Simulation summary

Crystal; Case; Theory; Remark; Result
Ni(PF3) on the Ni-terminated (100) surface of δ-Ni2Si (axes b < a < c) bearing 1.9 PF3 species per nm²; 1.05 nm² cell; rev-vdW-DF2; -; "minimum bond length from adsorbed-species nickel to surface silicon 2.33 Å; shortest nickel-nickel bond from adsorbate to surface 2.38 Å; internal Ni-P bond length of the adsorbate 2.08 Å; internal F-P bond length of the adsorbate 1.58 Å"
Ni(iPr-amd)2 adsorbed on Ni/Si-terminated NiSi(111) precovered with 3.9 Cl per nm²; 1.54 nm² cell, iPr-amd: N,N'-diisopropylacetamidinate; rev-vdW-DF2; "the surface itself rearranges; the layer rearranges into a higher form than its reference, and a lower one may exist; an adsorbed state may be short-lived; the search may have missed a lower arrangement of the layer"; "minimum bond length from adsorbed-species nickel to surface silicon 2.21 Å; shortest nickel-nickel bond from adsorbate to surface 2.49 Å; minimum bond length from adsorbed-species nitrogen to surface silicon 1.86 Å; longest C–C bond in the adsorbed species 1.54 Å; maximum Ni-N bond length within the adsorbate 2.07 Å; maximum C-N bond length within the adsorbate 1.51 Å"